Calculated properties

Within ωB97M-V/C-PCM//B3LYP-D4, the aqueous cleavage of the Si-O bond of SiF3-OSi(OH)3 (a cluster model of SiO2) by HF (6 further explicit waters, etchant at 1 mol/L, associative path) (remark: this method missed its lab check; the change with temperature is unreliable) is found to have a lg(k/s⁻¹) per bond from Eyring theory at 80 °C and c(etchant) = 1 mol/L of 5.6.

the second transition state in the aqueous cleavage of the Si-C bond of SiF3-CH2OH (a cluster model of a low-k film, as made or after a plasma) by HF (3 further explicit waters, etchant at 1 mol/L, associative path; at this point: Si-O forms, Si-C breaks and 3 H transfers) was studied in ωB97M-V/SMD//B3LYP-D4, where its Si-C Wiberg bond order (bond to the leaving group) equals 0.40, its intrinsic atomic orbital partial charge on the central silicon atom equals 2.03 e, its IAO partial charge of the leaving carbon atom equals -0.42 e and its Si-O Wiberg bond order (forming bond) equals 0.04.

CH3CH(CH3)OH* → CH3CH(CH2)OH* + H* on acac-precovered Ru(0001) (2.5 acac/nm²) (1.59 nm² cell, acac: acetylacetonate) was studied in harmonic transition-state theory on RPBE//rev-vdW-DF2 (remark: any barrier to entering the layer is left out; may be too fast, as any rise to the separated fragments isn't counted), where its log10 of the reactive sticking coefficient at 300 °C, neglecting site blocking by the layer equals -15.4.

Within G0W0@r2SCAN + r2SCAN relaxation energies, Pt_i in wurtzite zinc oxide (remark: a lower state may be missing; spin-orbit coupling matters here, and is left out; less sure for a partly filled d or f shell; the host's gap may be too narrow; not converged with the cell's size; not checked against measurements) is found to have a (+1/0) donor level above the valence band of 1.80 eV.

Within r2SCAN+rVV10, the reaction Ge-Se + HCl → Ge-Cl + H-Se of one molecule with one Ge-Se bond in GeSe with an amorphous structure (at one 2.4 Å bond picked as typical, with the attacked Ge bonded to 4 Se, and the leaving Se to 2 Ge at an angle of 98° to the bond) (remark: not checked against measurements; a learned potential made the glass) is found to have a ΔE(free molecule + empty glass → pre-reaction complex) of 0.12 eV.

Within LAK on r2SCAN geometries, Sc-doped InAs (F-43m, 2.8×10²⁰ cm⁻³, 1.56% of In sites substituted) (periodic array of neutral dopants, at the undoped r2SCAN+rVV10 lattice, no spin-orbit coupling) (remark: the same calculation in HSE06 missed its lab check) is found to have a calculated bandgap shift upon doping, measured between the host-like band edges of 0.074 eV.

Within optB88-vdW//rev-vdW-DF2, N2O on EtCp-precovered Ir(111) (1.9 EtCp/nm²) (1.61 nm² cell) (remark: the same calculation in rev-vdW-DF2 missed its lab check on clean surfaces) is found to have an E_ads (negative if bound) of -0.90 eV.

the reaction Rh(EtCp)(chd)* → Rh(chd)* + (EtCp)* on Rh(211) precovered with 7.9 NH per nm² (1.78 nm² cell, chd: 1,3-cyclohexadiene) was studied in RPBE//rev-vdW-DF2 (remark: only an estimate, as no saddle converged; the reactant is unbound in this method, so this means little), where its forward barrier Ea,fwd, referenced to the adsorbed reactant equals 2.58 eV.

The band of the O-H stretch of OH bonded to Hf (the 3rd highest in wavenumber of 3 such; one mode per cell) at the reacting site before the step Hf-O-H* + InMe3 → Hf-O-InMe2* + CH4 (earlier: HfCl4 binds at O-H and loses Cl as HCl, then H2O replaces the grafted group's Cl with OH, releasing HCl (three times)) on α-cristobalite SiO2(101) with 4.9 single silanols per nm² (1.6 nm² cell) was studied in PBEsol (remark: such values missed their lab check in r2SCAN+rVV10), where its harmonic frequency equals 3709 cm^-1.

Within r2SCAN, Ni on Ga's site at the perfect screw dislocation in GaAs (space group F-43m) (Burgers vector 1/2⟨110⟩, line along ⟨110⟩, core structure: glide set, reconstructed with a double period, one defect per 16.0 Å of line) is found to have a shortest interatomic distance to Ni at the core in charge state -1 of 2.35 Å, a Löwdin atomic charge of Ni at the dislocation core (defect charge state -1) of 0.75 e, a m_Hirshfeld(Ni) at the dislocation core, q = -1 of 1.16 μB, a distance from the dislocation core center to the most stable site, q = -1 of 2.7 Å and a percentage excess in Voronoi volume, in the pristine core, at its preferred site in charge state -1 of 5.6 %.

Within r2SCAN on HSE06 geometries, the F_i–As_N pair in wurtzite gallium nitride (charge 0, spin 1/2, about Cs symmetry, nucleus: As with 1 F at 2.15 Å and 4 Ga at 2.30 to 2.40 Å, part of the defect and with the most spin) (remark: this charge is never the stable one) is found to have a ⁷⁵As nuclear quadrupole coupling constant of 239 MHz and a Voronoi spin population of the atom of 0.358 electrons.

An O atom (bonded to 4 In; 2.73 Å from the defect) at interstitial H (charge -1; as a hydroxyl; nearest metals Zn at 2.4 Å, Zn at 2.4 Å, In at 2.6 Å, In at 2.7 Å and Zn at 2.7 Å) in amorphous In-Zn-O with In:Zn = 1:2 was studied in r2SCAN (remark: such values missed their lab check; a learned potential made the glass; it may ionize in a larger cell; metals trap two of the electrons, and in HSE06 such forms are almost never as stable as charge +1; includes a lasting rearrangement of the glass), where its ¹⁷O quadrupolar coupling constant C_Q equals -3.31 MHz and its η (EFG) equals 0.14.